{"compound": "reaction chd* → cyclo[CH2CHCHCHCHCH]* + H* on Rh(111) precovered with 1.3 hfac per nm²", "system": "1.57 nm² cell, chd: 1,3-cyclohexadiene, hfac: hexafluoroacetylacetonate", "method": "r²SCAN+rVV10//rev-vdW-DF2", "remark": "the same calculation in rev-vdW-DF2 missed its lab check on clean surfaces' barriers; the slab's lower magnetic state isn't used", "transition-state energy relative to the adsorbed reactant [eV]": 0.22}
{"compound": "4H-SiC", "system": "Va_C–Sc_Si pair, 4H polytype, charge -2, spin 1/2, on the hexagonal site of C and the quasi-cubic site of Si, about Cs symmetry, nucleus: Sc with 4 C at 2.18 to 2.95 Å, part of the defect and with the most spin", "method": "DD-PBE0 on HSE06 geometries", "remark": "transition-metal guests' couplings missed their lab check", "a_iso(⁴⁵Sc) [MHz]": 15.8, "(A∥ − a_iso)/2 for the ⁴⁵Sc nucleus [MHz]": 28.2}